Simulation summary

Q: What does GGA-PBEsol give for NbV3Cr4Al4 (P-3m1)?
A: The calculated density is 5.70 g/cc, the formation energy ΔE_cp relative to the most competing phases is 194 meV per atom and the N(E_F) is 0.78 per eV per atom.